Calculated properties

Within PBEsol, In2GaScP4 (space group P3m1) is found to have a volume of 24.1 A^3/atom.